Compound & Space group & Case & Functional & Remark & Result \\
\hline
reactant complex of the gas-phase reaction HfCp2Cl2 + Si(O)(OSiH3)2 → Hf(OSiCl(OSiH3)2)Cp2Cl & - & singlet; second reactant: a molecular model of a silanone, which is an Si=O; surface modeled: silica & PBE0-D3(BJ)//ωB97X-D3(BJ) & not checked against measurements & H(298 K) − ΣH(free reactants, 298 K) -81.5 kJ mol⁻¹ \\
a-SiO$_2$ with F at an areal density of 4.1 × 10¹⁴ cm⁻² & - & etch step (*O)2SiF2 + CH3F(g) → (*O)SiF3 + *OCH3 (CH3F breaking the Si-O back bond), attack on the 1.61 Å bond of the Si with pre-reaction bonds to F (1.56, 1.58 Å) and O (1.60, 1.61 Å), in a cell of 1.45 nm² & r2SCAN+rVV10 & one patch of a glass that a learned potential made; one site of one small amorphous model; the surface is metastable, as it has a lower form & product Si-F bond length (new bond) 1.57 Å; product O-C bond length (new bond) 1.44 Å \\
amorphous HfO$_2$ with 6.7 OH/nm² & - & reaction O-H* + HfCl4 → O-HfCl3* + HCl at a full inhibitor layer of benzenethiol (bound by PhSH + OH* → C6H5S* + H2O; 4.2 per nm²), 1.19 nm² slab cell, gas phase at 10 Pa & transition-state theory on r2SCAN+rVV10 & not checked against measurements; from a constrained structure, not a true saddle; one patch of a glass that a learned potential made; other bonds change too; with estimated vibrations & log₁₀ of the Arrhenius prefactor for the surface reaction starting from the adsorbed state, in s⁻¹, at 250 °C 13.2; log10 of the rate constant from the adsorbed state in s⁻¹ at 250 °C -5.0 \\
bare α-Al2O3(0001) & - & C atom (in CH3; bonded to 3 H, and to Al of the surface) of reacted SiMe3(OMe) (split into C3H9OSi (on Al and O) and CH3 (on Al)), coverage 0.73 per nm² & HSE06 ΔSCF on r2SCAN+rVV10 geometries & not checked against measurements; other products may be lower & core-level C 1s binding-energy shift (relative to C bonded to 3 H and Si in gaseous SiMe3(OMe)) -1.74 eV \\
the gas-phase reaction Nb(OMe)5 → Nb(OMe)4 + OMe & - & - & a collision-limit estimate on CCSD(T)//PBE0-D3(BJ) & not checked against measurements & upper-bound log10 k(p→∞) at 200 °C, with k in s⁻¹ -23.3; upper-bound log10 k(p→∞) at 300 °C, with k in s⁻¹ -15.9; upper-bound log10 k(p→∞) at 400 °C, with k in s⁻¹ -10.8 \\
cleavage of the Ge–Si bond by HF in water for the GeH(SiH$_3$)F-SiH$_3$ cluster model of SiGe & - & explicit solvation by 3 further H2O, 1 mol dm⁻³ etchant, by an associative mechanism & ωB97M-V/SMD//B3LYP-D4 & this method missed its lab check; ωB97M-V's barriers for Ge and SiGe are far above those from measured etch rates & Gibbs free energy barrier at 25 °C (largest rise from the reactants or any preceding minimum) 154.7 kJ mol⁻¹; log10 k (Eyring, per bond, k in s⁻¹, 25 °C, 1 M etchant) -14.3; log10 of the dilute-limit bimolecular TST rate constant per bond in M⁻¹ s⁻¹ at 25 °C -14.3 \\
crystalline SiGe (F-43m) containing 6.25 Bi_Ge impurities per hundred Ge sites (1.5×10²¹ cm⁻³) & - & periodically doped ordered alloy, neutral impurities, r2SCAN cell parameters from before doping, excluding SOC & HSE06 on r2SCAN geometries & not checked against measurements; the sampled k-points may miss some valleys & Fermi energy measured from the bottom of the conduction band in the dopant-free host with as many added electrons and a uniform neutralizing background 0.376 eV \\
decomposition of chemisorbed or physisorbed CH$_3$CCHC to surface-bound CH$_2$CCHC and H on Co/Si-terminated CoSi$_2$(110) & - & - & rev-vdW-DF2 & this method missed its lab check & activation energy from the adsorbed reactant 0.51 eV \\
gaseous P2H4⁻ & - & doublet, anion of: diphosphane & ωB97X-D3(BJ) & the ion is at best metastable & ZPE 0.851 eV; lowest normal-mode frequency (harmonic) 54 cm^-1; highest harmonic frequency 2404 cm^-1 \\
aqueous oxidation of the Si-Si bond of Si(OSiH3)3-SiH3 (a cluster model of silicon under its native oxide) by H2O2 & - & oxidation in a single elementary step, 1 molar etchant, 3 more waters included explicitly & PBE0-D3(BJ)/SMD//B3LYP-D4 & this method missed its lab check & Gibbs free energy of association of the separated reactants into the reactant complex at 25 °C 36.8 kJ mol⁻¹; Gibbs energy of the transition state relative to the separated reactants (2 Si-O bonds form, Si-Si breaks, O-O breaks and 4 H transfers, 25 °C) 98.5 kJ/mol; Gibbs free energy of the product complex relative to the separated reactants at 25 °C -488.3 kJ mol⁻¹ \\
gaseous GeF4(PH3) & - & name: tetrafluoro(phosphine)germanium & ωB97M-V without VV10//ωB97X-D3(BJ) & - & molecular dipole moment 5.45 D \\
a-InGaZnO$_4$ (low density, 5.24 g/cc) & - & metal atom (of those within 4 Å) whose 1s level changes most at an O vacancy (charge +2) & LAK on r2SCAN geometries & such values missed their lab check, which had only other elements; a learned potential made the glass; some sites aren't minima in HSE06; some sites include a lasting rearrangement of the glass & mean magnitude of the ¹¹⁵In quadrupolar coupling constant C_Q over 5 sites where that atom is In 383 MHz; minimum magnitude of the ¹¹⁵In quadrupolar coupling constant C_Q over 5 In sites 280 MHz; upper end of the range of ¹¹⁵In C_Q magnitudes at 5 indium sites 650 MHz; standard deviation (1σ) of the magnitude of the ¹¹⁵In quadrupolar coupling constant C_Q over 5 In sites 153 MHz \\
gaseous IrMeCl3⁺ & - & cation of: trichloro(methyl)iridium & ωB97M-V//ωB97X-D3(BJ) & - & ground state multiplicity M 1 \\
gaseous SnH2(OH)2 & - & name: dihydridodihydroxotin & ωB97M-V without VV10//ωB97X-D3(BJ) & not checked against measurements & mean electronic polarisability at zero frequency 7.06 Å^3 \\
amorphous mixed oxide of indium, gallium and zinc in the atomic proportions 4:1:1 & - & O atom (bonded to 3 In and 1 Ga; 3.32 Å from the defect) at interstitial H (charge -1; as H on metal; nearest metals In at 1.9 Å, Zn at 2.0 Å, In at 2.0 Å, Ga at 3.2 Å and In at 3.5 Å) & r2SCAN & such values missed their lab check; a learned potential made the glass; usually not the lowest form at this charge & C_Q(¹⁷O) 2.15 MHz; quadrupolar asymmetry 0.23 \\
lattice diffusion of Ag in fcc Cu & - & - & PBEsol & the same calculation in r2SCAN missed its lab check & Q (formation + migration) 1.92 eV \\
near-interface H_i at the GaN(0001)/pseudomorphic Al$_{0.5}$Ga$_{0.5}$N interface & - & 5.3 Å into GaN, measured from its Ga-face (0001) junction with Al$_{0.5}$Ga$_{0.5}$N (interface 1), N coordination 1 at defect charge +1, Ga coordination 3 at defect charge -1 & HISS & one site in one model; shallow levels aren't counted & stable defect charge at E$_F$ − E$_V$ = 0, with E$_V$ that of GaN 1 e; q(E$_F$ = E$_{CBM}$), GaN -1 e \\
gaseous PEt3 & - & name: triethylphosphine & ωB97M-V//ωB97X-D3(BJ) & not checked against measurements & IP_ad 7.53 eV \\
the gas-phase reaction Cu(nacnac)(C2Me2) → Cu(nacnac) + butyne & - & C2Me2: 2-butyne, butyne: 2-butyne, nacnac: N,N'-dimethyl-2,4-pentanediiminato & a collision-limit estimate on ωB97M-V//PBE0-D3(BJ) & not checked against measurements & upper-bound log10 k(p→∞) at 200 °C, with k in s⁻¹ 6.5; upper-bound log10 k(p→∞) at 300 °C, with k in s⁻¹ 8.6; upper-bound log10 k(p→∞) at 400 °C, with k in s⁻¹ 10.1 \\
single W adatom on the W_0.75Sb_0.25 surface alloy on W(110) (alloyed in the top layer only) & - & - & RPBE & not checked against measurements; the adatom is metastable, as it's lower once it enters or rearranges the surface; it may sink or react before it hops; the adatom is partly embedded, or the surface buckles under it; the added element's arrangement is assumed & E$_a$ for hopping along the fast-diffusion direction 1.225 eV; exchange-mechanism migration barrier of the adatom at the surface 0.201 eV \\
gas-phase dissociative ionization e⁻ + ZrCl4(py) → ZrCl3(py) + Cl⁺ + 2 e⁻ & - & py: pyridine & ωB97M-V//ωB97X-D3(BJ) & not checked against measurements & thermochemical threshold at 0 K 17.63 eV \\
zinc-blende SiGe & F-43m & interstitial Cr, an ordered alloy, in its lowest form at each charge & HSE06 & not checked against measurements & one third of the trace of the isotropic elastic dipole tensor, Tr(P)/3, in the +1 charge state with the Fermi energy at the valence-band edge (positive if the defect expands the lattice) 6.1 eV \\
zinc blende AlN co-doped with 25% Mg and 25% Ti on the cation sites & - & fully relaxed, single Al$_{24}$Mg$_{12}$Ti$_{12}$N$_{48}$ SQS & r2SCAN & not checked against measurements & total energy difference with respect to the wurtzite phase 84.1 meV per formula unit \\
two-atom system of uncharged Be and Sc in free space & - & lowest-lying state found, classical elastic scattering, repulsive part of the interaction, vs. relative kinetic energy & scalar-relativistic LDA & not checked against measurements & transport cross-section σ$_{tr}$ at E = 100 eV 1.82 Å²; transport cross-section σ$_{tr}$ at E = 300 eV 0.904 Å²; transport cross-section σ$_{tr}$ at E = 1000 eV 0.355 Å²; transport cross-section σ$_{tr}$ at E = 3000 eV 0.131 Å² \\